{"compound": "Ru2Ni4Al3Ge3", "space_group": "I4/mmm", "method": "HSE06", "transverse speed of sound in a polycrystal [km/s]": 2.963, "elastic Debye temperature [K]": 428.2}
{"compound": "ordered Cd0.2Mg0.6Zn0.2S0.2Te0.8", "space_group": "Cm", "method": "MACE-MPA-0 (machine-learned potential)", "transverse speed of sound in a polycrystal [km/s]": 1.898, "elastic Debye temperature [K]": 200.4}
{"compound": "ZrSn3O8", "space_group": "Immm", "method": "r2SCAN", "transverse speed of sound in a polycrystal [km/s]": 3.890, "elastic Debye temperature [K]": 559.3}
{"compound": "CsRb2Ir3S6", "space_group": "Cm", "method": "PBEsol", "transverse speed of sound in a polycrystal [km/s]": 2.412, "elastic Debye temperature [K]": 289.5}
{"compound": "Zr2Ti3VO2", "space_group": "Imm2", "method": "PET-OMat-S (machine-learned potential)", "transverse speed of sound in a polycrystal [km/s]": 3.034, "elastic Debye temperature [K]": 410.8}
{"compound": "Ag6Au2TeSe3", "space_group": "R3", "method": "PET-OMat-S (machine-learned potential)", "transverse speed of sound in a polycrystal [km/s]": 0.921, "elastic Debye temperature [K]": 108.4}
{"compound": "KC2N2Br", "space_group": "C2/m", "method": "r2SCAN", "transverse speed of sound in a polycrystal [km/s]": 1.461, "elastic Debye temperature [K]": 171.1}
{"compound": "Sr2MgP2", "space_group": "Cmc21", "method": "PBEsol", "transverse speed of sound in a polycrystal [km/s]": 2.998, "elastic Debye temperature [K]": 333.5}
{"compound": "MgZn2In2Se6", "space_group": "P1", "method": "PBEsol", "transverse speed of sound in a polycrystal [km/s]": 1.905, "elastic Debye temperature [K]": 214.3, "hole mass (harmonic mean over directions) [m_e]": 0.305}
{"compound": "OsRuFe2P8", "space_group": "C2/m", "method": "PBEsol", "transverse speed of sound in a polycrystal [km/s]": 4.854, "elastic Debye temperature [K]": 671.0}
{"compound": "SnPbGe3Si3", "space_group": "Pm", "method": "PBEsol", "transverse speed of sound in a polycrystal [km/s]": 2.684, "elastic Debye temperature [K]": 303.5}
{"compound": "Cd2Zn4SeS5", "space_group": "P1", "method": "PET-MAD-S 1.6 (machine-learned potential)", "transverse speed of sound in a polycrystal [km/s]": 2.377, "elastic Debye temperature [K]": 283.8}